Computed values

formula & symmetry & theory & remark & calculated band gap [eV] & experiment \\
\hline
AcCaCr2O8 & I-4m2, no. 119 & hybrid DFT (HSE06) & - & 1.67 & - \\
niobium dioxyfluoride & P-1, no. 2 & hybrid DFT (HSE06) & - & 2.84 & NbO2F (ReO3 type, Pm-3m): optical gap 3.1 eV (diffuse reflectance) \\
K3Sm2ErTe6 & C2/m & hybrid DFT (HSE06) & 4f levels left out & 1.88 & - \\
NbO4S3Sm3 & Pna2_1, no. 33 & DFT (r2SCAN) & 4f levels left out & 2.77 & - \\
HfN8Na4U3 & R-3m, no. 166 & hybrid DFT (HSE06) & - & 2.52 & - \\
F6IrTl3 & Immm, no. 71 & DFT (r2SCAN) & - & 2.08 & - \\
Pt4SiSn & R-3m, no. 166 & DFT (r2SCAN) & - & 0.00 & - \\
Mo2O8W & C2/m, no. 12 & hybrid DFT (HSE06) & - & 0.48 & - \\
ClINb2S2 & Imm2, no. 44 & hybrid DFT (HSE06) & - & 0.92 & - \\
C3H8N4O2S & P2_1/c, no. 14 & hybrid DFT (HSE06) & - & 4.36 & - \\
Pd2Sr4Zn & Cm, no. 8 & DFT (r2SCAN) & - & 0.00 & - \\
Rb2S4UY & P2/m, no. 10 & hybrid DFT (HSE06) & - & 0.69 & - \\